formula, symmetry, case, functional, remark, result
additional magnesium atom in the amorphous W2N matrix, -, "atom relaxed after insertion at the largest voids, unweighted mean over sites", PBEsol on r²SCAN geometries, not checked against measurements; a learned potential made the glass; the glass settled further at some sites, incorporation energy with respect to bulk Mg -0.32 eV
hexagonal NbB2, P6/mmm, cobalt-on-niobium substitution, DFT-r2SCAN, not checked against measurements; the ideal crystal is unstable in this method, heat of solution of cobalt (references: bulk Co and bulk Nb) 1.99 eV
a-C:H with 36 at.% H (modeled as C96H54), -, "one triplet O2 molecule, most favorable site in one cell, center to nearest glass atom 2.58 Å before insertion, shortest contact after insertion 2.51 Å for O–H", r²SCAN+rVV10, not checked against measurements; the glass is a bond-switching model; the search can miss sites where the gas takes an electron or reacts, "solution energy (relative to the free gas, negative if bound) -0.38 eV; zero-point correction to the dissolution energy 0.01 eV"
cubic Al3Sc, Pm-3m, "one O atom captured by the Sc monovacancy, O coordination: 3 Al, incl. E_f(V_Sc) vs. elemental Sc, O source: H2O, H2 released", DFT-r2SCAN, not checked against measurements, heat of solution without zero-point correction 1.66 eV; zero-point-corrected energy of solution ΔE_sol 1.44 eV